HSE06@PBE predicts that the (110) surface of Ge2N2O [Imm2] (5.9 Å film) has a calculated min. direct gap of 2.966 eV.
r2SCAN meta-GGA predicts that orthorhombic ordered AlGaMg0.5Zn0.5O4 [Imm2] has a density ρ of 4.933 g/cm^3, a mean NN distance of 1.933 Å, a lattice parameter a of 5.763 Å, a length of lattice vector b of 5.838 Å, a lattice parameter c of 8.225 Å and an average nearest-neighbor distance around Zn (CN = 4) of 1.962 Å.
r2SCAN meta-GGA gives Sb substituting for Se (site 2 of 3) in Mo2Se3Te [P3m1] (under -1.5% of biaxial strain in the (0001) plane, 1 in 27) (remark: doubtful: it includes the strain energy of another functional's geometry) a substitutional energy of 2.21 eV.
HSE06@PBE predicts that the (0001) surface of Lu2O3 [P-3m1] (5.6 Å film) has a VBM depth below vacuum of 7.93 eV.
DFT-LDA gives an isolated sheet of hexagonal InTe [P63/mmc] (N = 3 layers) a VBM depth below vacuum of 4.77 eV.
r2SCAN meta-GGA predicts that Pb8TeSSe6 [P2/m] has an atomic volume of 29.8 Å3/atom.
r2SCAN meta-GGA gives the neutral Al vacancy (10-fold site) in monoclinic ThFe4Al8 [C2/m] (26-atom supercell) an electronic DOS in a window of about ±0.4 eV centered on the Fermi energy of 0.530 states/eV per atom, a spin polarization P close to the Fermi level of -37.35 %, a total spin magnetic moment of the cell of 15.72 μB and a largest on-site spin moment of 2.361 μB.
DFT-LDA gives the neutral Al vacancy in orthorhombic ordered Ga0.75Al0.25P [Pmm2] (relative to the pure elements, supercell of 32 atoms) (remark: doubtful: it includes the strain energy of another functional's geometry) an E_form of 4.97 eV.
DFT (PBE) predicts that cubic Mo4GaS8 (001) [F-43m] (14.7 Å slab) has a net magnetization of 0.06 μB/atom.
PET-OMat-S (machine-learned potential) predicts that trigonal ZnSiSb2 [P3m1] has an atomic volume of 28.7 Å3/atom.
HSEsol gives monoclinic Cs4PdNiSb4 [C2/m] a calculated min. direct gap of 1.382 eV.
r²SCAN+rVV10 predicts that tetragonal ordered Sc0.5In0.5N (110) [P4/mmm] (9.1 Å slab) has a VBM depth below vacuum of 3.91 eV.
DFT-LDA gives the (100) surface of SnBi [I-4m2] (9.3 Å film) a calculated bandgap of 0.00 eV.
DFT (PBE) predicts that the neutral Co vacancy (4-fold site) in tetragonal Co3O4 [I41/amd] (28-atom supercell) has a calculated largest spacing between adjacent energy levels near the Fermi level of 0.201 eV and a calculated highest occupied to lowest unoccupied eigenvalue gap of 0.000 eV.
PBE+D3(BJ) predicts that monoclinic Bi2InSbTe4Se2 [Cm] has an atomic volume of 30.6 Å3/atom.
r2SCAN meta-GGA predicts that a neutral S-on-Zr antisite in a sheet of ZrS2 (supercell of 36 atoms at an in-plane biaxial strain of -0.75%) (remark: doubtful) has a VBM depth below vacuum of 6.76 eV.
MACE-MPA-0+D3(BJ) (machine-learned potential) gives monoclinic ordered W0.75Mo0.25STe0.75Se0.25 [Pm] an E_f of -0.57 eV atom⁻¹.
DFT (PBEsol) predicts that In at the Ru position in cubic RuTe2 [Pa-3] (25% In substitution) has an electronic DOS in a window of about ±0.4 eV centered on the Fermi energy of 0.416 states/eV per atom.
DFT (PBE) predicts that orthorhombic Ti3WCN [Imm2] has a lattice parameter a of 4.144 Å, a length of lattice vector b of 4.284 Å and a lattice parameter c of 8.707 Å.
DFT (PBE) predicts that cubic VB [Fm-3m] has a lattice parameter a of 4.283 Å, a density ρ of 5.220 g/cm^3, a mean NN distance of 2.142 Å and a minimum interatomic distance of 2.142 Å. Experimentally, VB (Cmcm) has a density of 5.6 g/cm³.
DFT (PBE) predicts that Ge2Si3C5 [R3m] has a calculated largest spacing between adjacent energy levels near the Fermi level of 0.350 eV and a calculated highest occupied to lowest unoccupied eigenvalue gap of 0.350 eV.
PBE+D3(BJ) gives Cl at the S position (site 3 of 4) in trigonal ordered MoSSe0.25Te0.75 [P3m1] (8.33% Cl substitution) (remark: doubtful) an electronic DOS in a window of about ±0.4 eV centered on the Fermi energy of 0.158 states/eV per atom.
HSE06@PBE predicts that zincblende AlAs [F-43m] has a calculated bandgap of 2.15 eV. When it is measured, the band gap is 2.17 eV (298 K).
DFT (PBEsol) predicts that the (110) surface of InAlSb2 [I-42d] (4.5 Å film) has a surface energy of 0.46 J m⁻².